formula & case & theory & remark & result \\
\hline
SiH2I adsorbed on Si-terminated C49-TiSi2(021) (axes a < c < b) & - & r²SCAN+rVV10//rev-vdW-DF2 & the same calculation in rev-vdW-DF2 missed its lab check & formation energy (against SiH4(g), HI(g) and H2(g)) -1.86 eV \\
adsorbate cyclo[C(C)CCHCHCH] on a NiSi(111) slab with Ni and Si both in the terminating layer & - & optB88-vdW//rev-vdW-DF2 & the same calculation in rev-vdW-DF2 missed its lab check; the surface itself rearranges & formation energy (against CH4(g) and H2(g)) 7.28 eV \\
C$_{2}$H$_{5}$ adsorbed on (111)-oriented, Al/Sc-terminated Al$_{3}$Sc after predeposition of 13.8 Al atoms per nm² & supercell area of 1.16 nm² & RPBE//rev-vdW-DF2 & the same calculation in rev-vdW-DF2 missed its lab check on clean surfaces & formation energy (against CH4(g) and H2(g)) 1.68 eV; change in adsorption energy from the clean surface (positive if weaker) -0.02 eV \\
adsorbed SiN on Al-terminated Al$_{3}$Ti(110) & - & r²SCAN+rVV10//rev-vdW-DF2 & the same calculation in rev-vdW-DF2 missed its lab check & formation energy (against NH3(g), SiH4(g) and H2(g)) -0.58 eV \\
F on O's site in amorphous In-Ga-Zn oxide (In:Ga:Zn = 2:2:1) & at an O site originally bonded to Ga at 1.87 Å, Ga at 1.90 Å, In at 2.33 Å, Fermi level at the conduction band minimum, against ½F2 and ½O2 & HSE06 & a learned potential made the glass; not checked against measurements; one site in one model & formation energy (charge +1) -0.84 eV; formation energy (charge -1) 1.25 eV \\
V_O containing one H in a-InGaZnO$_{4}$ & average over sites, Fermi energy at the conduction band bottom, with respect to ½O$_{2}$ and ½H$_{2}$ & HSE06 & a learned potential made the glass; not checked against measurements; some of its traps are shallow in r2SCAN, and may ionise in a larger cell & formation energy (charge -1) 4.71 eV \\
O vacancy near an interface of the HfO$_{2}$/SiO$_{2}$/Si(110) stack & 1.6 Å into the amorphous SiO2 from interface 2, the first interface of SiO2 with HfO2, at a site bonded to 2 Si, Fermi level at the VBM of Si, against O2 molecules & r2SCAN & one site in one model; not checked against measurements & formation energy (charge 0) 5.04 eV \\
adsorbed CH$_{3}$NC(CH$_{3}$)O on Ru(0001) & - & r²SCAN+rVV10//rev-vdW-DF2 & the same calculation in rev-vdW-DF2 missed its lab check & formation energy (against CH4(g), NH3(g), H2O(g) and H2(g)) 1.93 eV \\
self-trapped holes (a peroxide at charge +2) in amorphous In-Zn oxide (In:Zn = 5:1) & on atoms within a few Å of an O site at the top of the valence band, originally bonded to Zn at 1.94 Å, In at 2.08 Å, In at 2.11 Å, Zn at 2.18 Å, Fermi level at the conduction band minimum, against the perfect film & r2SCAN & a learned potential made the glass; not checked against measurements, and a related check on crystals missed; one site in one model & formation energy (charge +2) 1.75 eV \\
adsorbed ZnF on Rh(111) & - & optB88-vdW//rev-vdW-DF2 & the same calculation in rev-vdW-DF2 missed its lab check & formation energy (against Zn(s), HF(g) and H2(g)) -1.12 eV \\
interstitial H near the interface of SiO2 on the polar faces of 4H-SiC & 4.6 Å into the 4H-SiC from interface 1, the Si face, (0001), of 4H-SiC against SiO2, bonded to 1 C + 1 Si at charge +1, bonded to 3 Si at charge -1, Fermi level at the VBM of 4H-SiC, against H2 molecules & r2SCAN & one site in one model; its depth differs with its charge; not checked against measurements & formation energy (charge -1) 3.67 eV \\
N on O's site in amorphous In-Zn oxide (In:Zn = 1:2) & at an O site originally bonded to Zn at 1.93 Å, Zn at 2.07 Å, Zn at 2.07 Å, Zn at 2.15 Å, Zn at 2.16 Å, Fermi level at the conduction band minimum, against ½N2 and ½O2 & HISS & a learned potential made the glass; not checked against measurements, and a related check on crystals missed; one site in one model & formation energy (charge +1) 5.62 eV; formation energy (charge -1) 3.39 eV \\
V_OH defect (one H inside an O vacancy) in a-In-Ga-Zn-O with In:Ga:Zn = 2:1:1 & average over sites, Fermi energy at the conduction band bottom, with respect to ½O$_{2}$ and ½H$_{2}$ & HSE06 & a learned potential made the glass; not checked against measurements & formation energy (charge +1) 3.07 eV \\
interstitial molecular N$_{2}$ in amorphous In-Ga-Zn-O with In:Ga:Zn of 3:1:2 & mean for sites next to voids, Fermi energy at the conduction band edge, with respect to gaseous N$_{2}$ & HSE06 & a learned potential made the glass; not checked against measurements; without dispersion & formation energy (charge 0) 1.42 eV \\
interstitial oxygen in amorphous gallium zinc oxide (Ga:Zn = 2:1) & at a site where it rests at charge 0 as a peroxide ion, with O bonded to Ga at 1.92 Å, Zn at 1.96 Å, and O bonded to Ga at 1.87 Å, Fermi level at the conduction band minimum, against ½O2 & HISS & a learned potential made the glass; not checked against measurements, and a related check on crystals missed; a single hole may be bound too weakly; one site in one model; a lower form of another sort isn't counted & formation energy (charge -1) -0.63 eV \\
interstitial molecular H$_{2}$ in amorphous In-Ga-Zn-O with In:Ga:Zn of 5:1:3 & mean for sites next to voids, Fermi energy at the conduction band edge, with respect to gaseous H$_{2}$ & r2SCAN & a learned potential made the glass; not checked against measurements & formation energy (charge 0, where H2 stays whole) 0.21 eV \\
one absorbed water molecule (undissociated or split into a hydroxyl pair) in an amorphous oxide with cation ratio In:Ga:Zn = 1:2:1 & at a site beside a void where it rests at charge 0 as two hydroxyls, with O bonded to Ga at 2.06 Å, In at 2.19 Å, In at 2.39 Å, and O bonded to Ga at 1.90 Å, Zn at 2.20 Å, Zn at 2.32 Å, Fermi level at the conduction band minimum, against water vapour & r2SCAN & a learned potential made the glass; not checked against measurements, and a related check on crystals missed; without dispersion; one site in one model; includes a lasting rearrangement of the glass & formation energy (charge 0) -1.25 eV \\
Ni(Me-amd) adsorbed on Al/Ni-terminated NiAl(110) precovered with 4.9 CN per nm² & 1.64 nm² cell, Me-amd: N,N'-dimethylacetamidinate & RPBE//rev-vdW-DF2 & the same calculation in rev-vdW-DF2 missed its lab check on clean surfaces & formation energy (against Ni(s), CH4(g), NH3(g) and H2(g)) 5.54 eV \\
nitrogen incorporated in place of oxygen in the amorphous Ga$_{2}$O$_{3}$ network & for E$_{F}$ at the conduction band minimum and ½N$_{2}$ and ½O$_{2}$ reservoirs, at the oxygen site formerly bound to gallium at 1.86, 1.90 and 1.92 Å & DD-PBE0 & a learned potential made the glass; not checked against measurements, and a related check on crystals missed; one site in one model & formation energy (charge +1) 6.82 eV; formation energy (charge -1) 2.87 eV \\
Mo(EtCp)2 adsorbed on Mo(110) & - & RPBE//rev-vdW-DF2 & the same calculation in rev-vdW-DF2 missed its lab check & formation energy (against Mo(s), CH4(g) and H2(g)) 14.97 eV \\
Al(iPr-amd)(CH3) adsorbed on Al/Co-terminated CoAl(110) & iPr-amd: N,N'-diisopropylacetamidinate & optB88-vdW//rev-vdW-DF2 & the same calculation in rev-vdW-DF2 missed its lab check; some starts fell apart, so it may be short-lived & formation energy (against Al(s), CH4(g), NH3(g) and H2(g)) 3.95 eV \\
F at an interstitial site in amorphous In-Ga-Zn oxide (In:Ga:Zn = 2:1:2 at. ratio) & fluoride site in the -1 state, F–cation distances 2.06 Å (Zn), 2.09 Å (Zn), 2.37 Å (In), E$_{F}$ at the CB edge, w.r.t. ½F$_{2}$ & HISS & a learned potential made the glass; not checked against measurements; one site in one model & formation energy (charge -1) -3.38 eV \\
an O vacancy near the interface of Hf0.5Zr0.5O2/SiO2 on Si(001) & 0.8 Å into the amorphous SiO2 from interface 3, the second interface of SiO2 with Hf0.5Zr0.5O2, at a site bonded to 1 Hf + 1 Si + 1 Zr, Fermi level at the VBM of Si, against O2 molecules & r2SCAN & one site in one model; not checked against measurements & formation energy (charge +1) 6.47 eV \\
Al(CH$_{3}$)$_{2}$Cl$_{2}$ on the Al/Rh-terminated (110) surface of RhAl & - & rev-vdW-DF2 & this method missed its lab check & formation energy (against Al(s), CH4(g), HCl(g) and H2(g)) -2.31 eV \\